cubic TiN(100) on a tetragonal MoSi₂(001) substrate by r2SCAN+rVV10 → W_sep 1.52 J/m², shortest interfacial contact distance 1.85 Å, Φ(TiN) − Φ(MoSi₂) -1.78 eV
cubic YH₂(110) on a chalcopyrite AgInTe₂(110) substrate by r2SCAN+rVV10 (remark: this method failed a lab check: work of separation) → W_sep 1.11 J/m²
Pmc21 ScAlN2(010) [wurtzite (10-10)] on R-3c Al2O3(01-12) by r2SCAN+rVV10 → W_sep 2.22 J/m², shortest interfacial contact distance 2.05 Å, interfacial dipole energy -1.68 eV
cubic MgTe₂(110) on a tetragonal CuInSe₂(110) substrate by r2SCAN+rVV10 → W_sep 0.516 J/m², shortest interfacial contact distance 2.62 Å, interfacial dipole energy -0.0469 eV